Simulation summary

* ion-pair production in the gas phase (e + RuO4 → RuO3⁺ + O⁻ + e): B2GP-PLYP-D3(BJ)//ωB97X-D3(BJ) (remark: not checked against measurements; the double hybrid and the other functionals disagree; spin-contaminated) reaction threshold energy from thermochemistry at 0 K 15.98 eV
* Rh2Si [Pnma], (102) surface, outer planes as cut: Si/Si/Si/Rh at depths of 0.0/0.1/0.2/0.4 Å, axes: 5.5 × 3.9 × 7.4 Å: r2SCAN+rVV10//rev-vdW-DF2 (remark: not checked against measurements) work function φ 4.81 eV
* InGaZnO4 [P2/m], Sb on Ga's site, Ga and Zn ordered in rows, charge +1, spin 1/2, about Cs symmetry, nucleus: O with 1 Ga at 1.88 Å, 1 Sb at 2.02 Å and 1 Zn at 2.03 Å, 2.02 Å from the atom with the most spin, mean of 2 alike: HSE06 (remark: this charge is never the stable one) ¹⁷O HFC principal value Aii (lowest in magnitude) -155 MHz, ¹⁷O HFC principal value Aii (second largest in magnitude) -155 MHz, largest-magnitude principal value of the ¹⁷O hyperfine tensor -221 MHz, core-polarization contribution to the ¹⁷O isotropic hyperfine coupling constant 15.3 MHz
* Cu(acac) adsorbed on Al-terminated θ-CuAl2(001) precovered with 10.9 O per nm², 1.83 nm² cell, acac: acetylacetonate: r2SCAN+rVV10//rev-vdW-DF2 (remark: the same calculation in rev-vdW-DF2 missed its lab check on clean surfaces; the surface itself rearranges; a bond is so stretched that an adsorbate may be little more than its pieces; the layer rearranges into a higher form than its reference, and a lower one may exist; an adsorbed state may be short-lived; the layer has a lower arrangement that the search missed; the clean surface's cell may differ in width) change in adsorption energy relative to the clean surface (positive = weaker binding) 0.03 eV
* reaction SiCl* + H* → HCl* + Si* on Si-terminated NbSi2(10-12): rev-vdW-DF2 length of the breaking Si-Cl bond in the transition state 2.76 Å, forming Cl-H bond distance at the TS 1.40 Å, magnitude of the TS imaginary frequency with the slab atoms held fixed 80 cm-1, net atomic Bader charges summed over the adsorbate in the transition state -0.25 e, ZPE correction to the forward barrier -0.05 eV
* bare Cu(111), N atom (bonded to 2 O) of intact adsorbed NO2, coverage 1.14 per nm²: r2SCAN ΔSCF on r2SCAN+rVV10 geometries (remark: not checked against measurements) N 1s CLS relative to N coordinated to 3 H in an isolated NH3 molecule, with the pre-adsorption surface work function added -0.10 eV, initial-state N 1s CLS vs N bonded to 3 H in NH3(g), after adding Φ of the adsorbate-free surface 5.18 eV, N 1s binding-energy shift due to final-state effects, relative to nitrogen bonded to 3 hydrogen atoms in gaseous NH3, after adding the work function of the surface without adsorbates -5.28 eV
* Si(111) slab whose topmost Si atoms each carry one H, reaction Si-H* + InMe3 → Si-InMe2* + CH4 (ligand exchange on a hydrogen-ended surface), simulation cell of area 1.15 nm²: transition-state theory on rev-vdW-DF2//r2SCAN+rVV10 (remark: not checked against measurements) log10 k for the surface reaction of the adsorbed reactant (k in s⁻¹, 300 °C) 2.4, log10 k for the surface reaction of the adsorbed reactant (k in s⁻¹, 400 °C) 3.8
* non-defect O atom near the interface of a-InGaZnO4 with an a-SiO2 overlayer (interface model 2), 4.2 Å into the amorphous InGaZnO4 from interface 1, total charge +1, reaction: O-H → H on another O, sought towards the channel's middle: r2SCAN + transition-state theory with a kT/h prefactor (remark: one path at one site in one model; an end point may not be fully relaxed; more than one step, with one saddle converged; not checked against measurements) decadic logarithm of the forward rate constant in 1/s, corrected for zero-point energy, at 125 °C 9.8, decadic logarithm of the forward rate constant in 1/s, corrected for zero-point energy, at 400 °C 11.3, log10(k_rev/s⁻¹) with zero-point energy correction at 125 °C -0.2, log10(k_rev/s⁻¹) with zero-point energy correction at 400 °C 5.4
* rock salt Al0.75Sc0.25N with Hf on 6.25% of the cation sites and compensating vacancies on 2.08% of the cation sites, stress-free, one quasi-random Al32Sc12Hf3N48 cell: LDA (remark: the same calculation in r2SCAN+rVV10 missed its lab check) ΔE vs. wurtzite (B4) 14.4 meV per formula unit
* H-covered InN(0001)-2×2 with N adatoms, reaction Mg(C5H5)2(g) + H* → MgC5H5* + C5H6(g) (exchange with a surface group; the molecule's C atom bonds to the surface group's H atom, and the rest of the molecule stays on the surface) at a surface N adatom, 1.30 nm² cell: r2SCAN+rVV10 (remark: not checked against measurements) reactant adsorption energy (negative if bound) -1.20 eV, reaction energy with both reactants and products at infinite separation 0.75 eV, E_rxn with the gaseous product still adsorbed, relative to the separated reactants 0.01 eV, E_des of the gaseous product 0.74 eV
* Ta2N [P-31m], O trapped at a vacancy of Ta, O next to 5 Ta and 2 N: PBEsol on rescaled r2SCAN geometries (remark: not checked against measurements) binding energy of interstitial oxygen to the vacancy excluding ZPE (positive for attraction) 1.49 eV, Eb(O–vacancy) for interstitial O (positive = bound, incl. r²SCAN ZPE) 1.49 eV
* gaseous Ba(NEt2)2: PBE0-D3(BJ) magnitude of the dipole moment 5.49 D, ε_HOMO -4.53 eV, calculated HOMO/LUMO gap, ΔEH-L 3.43 eV, vibrational zero-point energy 713.9 kJ mol⁻¹, standard entropy S° at 298 K 555 J/(mol K), harmonic wavenumber of the strongest infrared band 2890 cm-1